Ru5AuAl6 [Immm]; DFT-r2SCAN; average partial charge on ruthenium by Bader partitioning -2.14 e; average partial charge on gold by Bader partitioning -1.65 e; average partial charge on aluminum by Bader partitioning 2.06 e
Ca6AuIn5 [Cmmm]; DFT-r2SCAN; average partial charge on calcium by Bader partitioning 1.32 e; average partial charge on gold by Bader partitioning -1.67 e; average partial charge on indium by Bader partitioning -1.25 e
BaCuPdSn2 [I-4m2]; DFT-r2SCAN; average partial charge on barium by Bader partitioning 1.28 e; average partial charge on palladium by Bader partitioning -0.76 e; average partial charge on copper by Bader partitioning -0.26 e; average partial charge on tin by Bader partitioning -0.13 e
ScMgZrAg [P4mm]; DFT-r2SCAN; average partial charge on scandium by Bader partitioning 1.25 e; average partial charge on magnesium by Bader partitioning 1.11 e; average partial charge on zirconium by Bader partitioning -0.89 e; average partial charge on silver by Bader partitioning -1.47 e
Ru2TaZr [Fm-3m]; DFT-r2SCAN; average partial charge on zirconium by Bader partitioning 1.59 e; average partial charge on tantalum by Bader partitioning 1.07 e; average partial charge on ruthenium by Bader partitioning -1.33 e
CrH2LiO10P2V [P1]; r²SCAN+U; average partial charge on lithium by Bader partitioning 0.91 e; average partial charge on chromium by Bader partitioning 1.98 e; average partial charge on vanadium by Bader partitioning 2.32 e; average partial charge on hydrogen by Bader partitioning 0.62 e; average partial charge on phosphorus by Bader partitioning 3.90 e; average partial charge on oxygen by Bader partitioning -1.42 e
Co2GaAl [Fm-3m]; DFT-r2SCAN; average partial charge on cobalt by Bader partitioning -1.09 e; average partial charge on gallium by Bader partitioning 0.18 e; average partial charge on aluminum by Bader partitioning 2.00 e
BiCY3 [Cmmm]; DFT-r2SCAN; average partial charge on yttrium by Bader partitioning 1.44 e; average partial charge on carbon by Bader partitioning -2.40 e; average partial charge on bismuth by Bader partitioning -1.90 e
ordered Rb0.5Li0.5BiSe2 [Cmcm]; r²SCAN+rVV10; average partial charge on rubidium by Bader partitioning 0.81 e; average partial charge on lithium by Bader partitioning 0.87 e; average partial charge on bismuth by Bader partitioning 1.18 e; average partial charge on selenium by Bader partitioning -1.01 e
GeO6RhRu [P4_2nm]; DFT-r2SCAN; average partial charge on rhodium by Bader partitioning 1.64 e; average partial charge on germanium by Bader partitioning 2.53 e; average partial charge on ruthenium by Bader partitioning 1.98 e; average partial charge on oxygen by Bader partitioning -1.03 e
NdNi2Sn2 [I4/mmm]; DFT-r2SCAN; average partial charge on neodymium by Bader partitioning 1.56 e; average partial charge on nickel by Bader partitioning -0.49 e; average partial charge on tin by Bader partitioning -0.29 e
Te2Y5Zn2 [Cmce]; r²SCAN+rVV10; average partial charge on yttrium by Bader partitioning 1.50 e; average partial charge on zinc by Bader partitioning -2.12 e; average partial charge on tellurium by Bader partitioning -1.63 e